First-principles data

| compound | system | method | remark | minimum Cl-Ta distance between adsorbate Cl and surface Ta [Å] | largest Δr(Si–Cl) upon adsorption [Å] | largest Δr(Si–C) upon adsorption [Å] |
|---|---|---|---|---|---|---|
| SiMe3Cl adsorbed on bare θ-TaN(0001), ending in Ta | associative (non-dissociative) adsorption at 1.12 nm⁻² | r2SCAN+rVV10 | the surface is metastable, as it has a lower form; at best metastable, as a reacted form is lower in r2SCAN+rVV10 | 2.56 | 0.199 | -0.020 |